With HSE06 at r²SCAN's lattice, we obtain for B substituting for Si neighboring P substituting for Si in low quartz (silicon dioxide) (charge 0, C1 symmetry, local vibrational mode: the highest of 6) (remark: its lab check passed, but had no case like this) a harmonic vibrational frequency of 1357 cm^-1.
With PBEsol, we obtain for the band of the umbrella of CH3 bonded to N (mixed with the antisymmetric deformation of CH3 bonded to Si; 2 modes per cell) at the reacting site after the step SiMe3(NMe2) → SiMe3* + NMe2* on bare Si(100), with buckled dimers (p(2×2)) (1.2 nm² cell) (remark: the product may have lower forms) a harmonic vibrational frequency (intensity-weighted average) of 1389 cm^-1.